Crystal & System & Theory & r(F–Ti) of the bond to the substrate prior to the kick [angstrom] & net Bader charge of the kicked fluorine atom prior to recoil [e] & Average Bader charge on the bonded Ti neighbours prior to recoil [e] \\
\hline
initially bare TiN(100), then modified (N replaced by 3 F: 5.6 per nm²) & recoil ejection of F from the surface, F atom 0.02 Å below the topmost atom, with 1 F-Ti bond to the surface, recoil along the outward surface normal, 0.71 nm² cell, 0 K & r2SCAN & 1.79 & -0.63 & 2.07 \\